crystal & symmetry & system & theory & lattice thermal conductivity within one 100 nm grain (a) [W/(m K)] & lattice thermal conductivity within one 100 nm grain (b) [W/(m K)] & lattice thermal conductivity within one 100 nm grain (c) [W/(m K)] \\
\hline
MoErO4F & P2_1/c & at 300 kelvin & r²SCAN & 2.1 & 1.7 & 2.3 \\